When an O atom (bonded to 3 In and 1 Zn; 3.86 Å from the defect) at an O vacancy holding one H (charge +1; as H on metal; the missing O was bonded to 2 In, 1 Ga and 1 Zn; nearest metals Ga at 1.8 Å, Zn at 2.0 Å, In at 2.5 Å, In at 3.1 Å and In at 3.7 Å) in amorphous InGaZnO4 of low density (5.24 g/cm³) is calculated with HSE06 on r2SCAN geometries (remark: such values missed their lab check; a learned potential made the glass), the C_Q(¹⁷O) is 2.61 MHz.